Calculated properties

We ran rev-vdW-DF2 on Pt1 S8 Ti3 (R$\bar{3}$m) (+3% isotropic strain within the (0001) plane) and found that its V/N is 20.2 Å3/atom.

We ran BEEF-vdW on CeBiTe (P4/nmm) (-4.5% biaxial strain in the (100) plane, other dimensions held) and found that its mean density of states in a window of roughly ±0.2 eV centred on E$_F$ is 2.027 states/eV per atom, its spin polarization P close to the Fermi level is 84.40 % and its maximum local spin moment is 0.767 μ_B.